Simulation summary

According to SCAN+rVV10, Sc6WO12 in No. 148 has a heat of formation of -3.7 eV/atom. Experimentally, it has a formation enthalpy of -6577.2 kJ/mol.
According to HSE06, Hf2N2Se in No. 194 (remark: doubtful: it includes the strain energy of another functional's geometry) has a heat of formation of -1.8 eV/atom.
According to LDA, Ba4CaSe5 in R-3m has a heat of formation of -2.1 eV/atom.
At the LDA level, ordered Hf0.75Ti0.25N in No. 65 shows a heat of formation of -2.2 eV/atom.
At the PBEsol level, InTi2Mo in No. 123 shows a heat of formation of -0.3 eV/atom.
At the HSE06 level, Ta2V4N3 in No. 12 shows a heat of formation of -1.0 eV/atom.
According to r2SCAN, CaAuLi in No. 44 has a heat of formation of -0.6 eV/atom.
According to LDA, ordered MoGe0.5Si1.5 in No. 99 has a heat of formation of -0.5 eV/atom.
According to PET-OMat-S (machine-learned potential), Nb3W4Mo in No. 123 has a heat of formation of 0.0 eV/atom.
At the AM05 level, BaSr2CaPd in No. 123 shows a heat of formation of -0.2 eV/atom.
According to r2SCAN, ordered Rb0.5K1.5ZnSe2 in No. 8 has a heat of formation of -1.2 eV/atom.
According to r²SCAN+SOC, LaPt2Si in No. 166 has a heat of formation of -1.1 eV/atom.
According to SevenNet-0 (machine-learned potential), Li2PdF3Br in No. 38 has a heat of formation of -1.8 eV/atom.
At the r2SCAN level, La3As2Sb in No. 164 shows a heat of formation of -1.7 eV/atom.
According to PBEsol, NbIr2 in No. 139 has a heat of formation of -0.2 eV/atom.
According to r2SCAN, KBa2O6At in R-3 has a heat of formation of -1.8 eV/atom.